Calculated properties

We ran r²SCAN+U on SrNiF4 (Cmc21) and found that its spin-spiral energy gain over the lowest collinear state is 0.0 meV per magnetic atom, its departure from collinearity between the closest mutually rotated neighbouring moments in the spiral is 0.00 deg and its spin rotation per unit length along the spiral propagation direction is 0 ° per nm.
We ran r²SCAN on AlFeMn (P63/mmc, #194) and found that its spin-spiral energy gain over the lowest collinear state is 0.0 meV per magnetic atom, its spin rotation per unit length along the spiral propagation direction is 0 ° per nm, its departure from collinearity between the closest mutually rotated neighbouring moments in the spiral is 0.00 deg and its portion of the energy cost of twisting the magnetic order offset by frustrated couplings is 35 %.
When TaMoO5 (C2/c) is calculated with r²SCAN+U, the spin-spiral energy gain over the lowest collinear state is 0.1 meV per magnetic atom.
When GeV3O9 (Cc, #9) is calculated with r²SCAN+U, the spin-spiral energy gain over the lowest collinear state is 0.0 meV per magnetic atom, the portion of the energy cost of twisting the magnetic order offset by frustrated couplings is 15 %, the departure from collinearity between the closest mutually rotated neighbouring moments in the spiral is 0.00 deg and the spin rotation per unit length along the spiral propagation direction is 0 ° per nm.
When GdCuO2 (R-3m) is calculated with r²SCAN, the spin-spiral energy gain over the lowest collinear state is 0.5 meV per magnetic atom.
We ran r²SCAN+U on Fe2Sr3O5 (Immm, #71) and found that its spin-spiral energy gain over the lowest collinear state is 0.0 meV per magnetic atom, its departure from collinearity between the closest mutually rotated neighbouring moments in the spiral is 0.00 deg and its spin rotation per unit length along the spiral propagation direction is 0 ° per nm.